First-principles data

crystal & symmetry & case & method & remark & result & experiment \\
\hline
rutile (titanium dioxide) & - & H at the O position (H(O)) & DD-RSH-CAM & further charges may be stable; this method failed its lab check on such levels & (+/0) thermodynamic transition level below the conduction band edge 0.75 eV & TiO2 (phase not stated): defect level below the conduction band = 20 meV, or 0.02 eV (for H, shallow donor) \\
SrCoZnGe2 & I-4m2 & - & r2SCAN meta-GGA & - & V_zz(Sr) 0.09 ×10²¹ V/m²; (V_xx − V_yy)/V_zz at the Sr site 0.09; magnitude of the Sr quadrupole coupling constant 0.655 MHz; frequency of the uppermost Sr NQR line 0.109 MHz; V_zz(Co) -7.14 ×10²¹ V/m²; (V_xx − V_yy)/V_zz at the Co site 0.60 & - \\
lead tellurite & P4₁, tetragonal & - & r2SCAN meta-GGA & - & rms displacement of Pb along c at 298 K 0.112 angstrom; r.m.s. amplitude of thermal vibration of Pb transverse to the c-axis at T = 298 K 0.111 angstrom; rms displacement of Te along c at 298 K 0.094 angstrom; r.m.s. amplitude of thermal vibration of Te transverse to the c-axis at T = 298 K 0.092 angstrom; rms displacement of O along c at 298 K 0.125 angstrom; r.m.s. amplitude of thermal vibration of O transverse to the c-axis at T = 298 K 0.128 angstrom & - \\
Mg2Al2Se5 & P-3m1 & - & HSE06+SOC & - & intrinsic Seebeck coefficient at 900 K -872 uV/K & - \\
Th2IrAs2 & P63/mmc & - & r2SCAN meta-GGA & - & magnitude of the Ir quadrupole coupling constant 653 MHz; frequency of the uppermost Ir NQR line 326 MHz & - \\
Ca₂VWO₆ & I4/m, tetragonal & - & r2SCAN+U shifted to the HSE06 gap & - & computed energy difference ΔE (absorption onset minus band gap) 0.18 eV; absorption threshold for vertical transitions at α = 10 μm⁻¹ 1.33 eV; coefficient of direct absorption for 589 nm light 21 per μm; ideal solar cell efficiency for a 0.5 μm thick absorber with direct absorption only 25.1 % & - \\
Sc₃IrZn₃Ge₂ & P-62m, hexagonal & - & r2SCAN meta-GGA & - & magnitude of the Ir quadrupole coupling constant 74.2 MHz; frequency of the uppermost Ir NQR line 37.1 MHz & - \\
ZrCo₁₂B₆ & R-3m, rhombohedral & - & r2SCAN+SOC & - & orbital moment μ_L of Zr for spins parallel to the c axis 0.001 Bohr magnetons; orbital moment μ_L of Zr for spins parallel to the a axis -0.012 Bohr magnetons & - \\
Ca2LaAu & Pnma & 197Au Mössbauer spectrum & r2SCAN meta-GGA & - & Au quadrupole splitting 2.59 mm/s; V_zz(Au) 21.7 ×10²¹ V/m²; (V_xx − V_yy)/V_zz at the Au site 0.89 & - \\
α-lithium iron phosphate & - & T/K = 300 & r2SCAN+U & - & C_v-weighted anharmonic phonon linewidth as % of frequency 3.7 & - \\
SrCu₂Sb₂ & I4/mmm, tetragonal & - & r2SCAN meta-GGA & - & visible light transmittance of a 10 nm film 30 % & - \\
Sc₃MnFe₈ & R3m, rhombohedral & - & r2SCAN+SOC & - & magnetic anisotropy constant K -0.11 MJ/m³; magnetic anisotropy energy (MAE) -0.013 meV per magnetic atom & - \\
ordered W₀.₇₅Mo₀.₂₅S₂ & P-6m2, hexagonal & mobile holes (h⁺) & r2SCAN+SOC & The undoped crystal's own electrons and holes change the coefficient by 10 μV/K or more up to 10¹⁸ per cm³ at 900 K, and the second set's often at heavier doping and lower temperature too. Those values hang on the gap, and on giving electrons and holes the same relaxation time. r2SCAN usually makes a gap too narrow & peak thermoelectric power factor per relaxation time at 300 K for a thermopower magnitude of 100 μV/K or more 2.5 ×10¹⁰ W/(m K² s); peak thermoelectric power factor per relaxation time at 600 K for a thermopower magnitude of 100 μV/K or more 8.1 ×10¹⁰ W/(m K² s); peak thermoelectric power factor per relaxation time at 900 K for a thermopower magnitude of 100 μV/K or more 21 ×10¹⁰ W/(m K² s) & - \\
Cu₂ZnSiS₄ (010) [Pmn2₁] on top of PbS (111) [Fm-3m] & - & - & r2SCAN+rVV10 with HSE06 band edges & this method missed its lab check & band offset CBM(film) − CBM(substrate) 0.72 eV & - \\
LaFe₂Ga₂C & P4/mmm, tetragonal & - & r2SCAN+SOC & - & magnetic anisotropy constant K -0.21 MJ/m³; magnetic anisotropy energy (MAE) -0.059 meV per magnetic atom & - \\
ordered Ga₀.₅Al₀.₅N & Pmc2₁, orthorhombic & - & r2SCAN meta-GGA & signs depend on the cell's orientation & r33^el -0.02 pm/V; r13^el 0.16 pm/V & - \\
La₃FeWO₆S₃ & P6₃/m, hexagonal & - & r2SCAN+SOC & - & orbital moment μ_L of Fe for spins parallel to the c axis 0.033 Bohr magnetons; orbital moment μ_L of Fe for spins parallel to the a axis 0.036 Bohr magnetons & - \\
ordered Sn₀.₅Ge₀.₅O₂ & I4₁md, tetragonal & Al at the Sn position (Al(Sn)), in the growth regime where the defect forms most readily & r2SCAN with HSE06 band edges & further charges may be stable & defect formation energy of the 0 charge state for E_F at the valence band edge 1.71 eV & - \\
Sr2Bi2O2Se3 & C2/m & Eu on Bi's site, in the growth that favours it most & r2SCAN with HSE06 band edges & - & formation energy with the Fermi level at midgap 0.59 eV & - \\
Cr₂Ni₉Zn & P4/mmm, tetragonal & - & r2SCAN+SOC & - & orbital moment μ_L of Cr for spins parallel to the c axis 0.003 Bohr magnetons; orbital moment μ_L of Cr for spins parallel to the a axis 0.004 Bohr magnetons & - \\
Ni₂P₅O₁₆ & P2/c, monoclinic & - & r2SCAN+U & - & elastic tensor component C46 7.3 GPa & - \\
Ba(PF₆)F & P-1, triclinic & - & r2SCAN meta-GGA & - & hole–LO-phonon Fröhlich coupling α_h 27.7 & - \\
rock-salt AgBr & Fm-3m & on the r2SCAN structure & G0W0 from HSE06 & - & computed band-gap energy 2.91 eV & band gap = 2.6 eV \\
Sc₆Fe₂Ag & Immm, orthorhombic & - & r2SCAN+SOC & - & magnetic anisotropy constant K 0.0058 MJ/m³; magnetic anisotropy energy (MAE) 0.0033 meV per magnetic atom & - \\
YPtAuGa2 & P4/nmm & 197Au Mössbauer spectrum & r2SCAN meta-GGA & - & Au quadrupole splitting -0.19 mm/s & - \\
monolayer BiOI on Nb2CS2 & - & - & r2SCAN+rVV10 with HSE06 band edges & this method failed a lab check: a barrier's change between two contacts, against spectra & n-type Schottky barrier height 0.788 eV & - \\
ZrMnGe₂ & P4/nmm, tetragonal & - & r2SCAN+SOC & - & orbital moment μ_L of Mn for spins parallel to the c axis 0.014 Bohr magnetons; orbital moment μ_L of Mn for spins parallel to the a axis 0.015 Bohr magnetons & - \\
AgGeF₆ & P-1, triclinic & - & r2SCAN meta-GGA & - & r.m.s. amplitude of vibration of silver parallel to the a axis at 298 K 0.109 angstrom; b-axis RMS displacement of Ag at 298 K 0.116 angstrom; rms displacement of Ag along c at 298 K 0.103 angstrom; r.m.s. amplitude of vibration of germanium parallel to the a axis at 298 K 0.099 angstrom; b-axis RMS displacement of Ge at 298 K 0.107 angstrom; rms displacement of Ge along c at 298 K 0.095 angstrom & - \\
K₂Au₂ThTe₄ & C2/m, monoclinic & - & r2SCAN+rVV10 & - & magnitude of the Au quadrupole coupling constant 409 MHz; frequency of the uppermost Au NQR line 206 MHz & - \\
Nd2Ti2O5S2 & I4/mmm & Al on Ti's site, in the growth that favours it most & r2SCAN with HSE06 band edges & - & formation energy with the Fermi level at midgap 0.66 eV & - \\
Pt₄B₃ & C2/c, monoclinic & - & r2SCAN meta-GGA & - & smallest eigenvalue of the unscreened plasma frequency tensor 3.28 eV; energy of the lowest plasmon mode 20.44 eV & - \\
PbFI/Bi₂Te₃ vdW heterojunction & - & - & r2SCAN+rVV10 with HSE06 band edges & - & band offset CBM(top layer) − CBM(bottom layer) 0.908 eV & - \\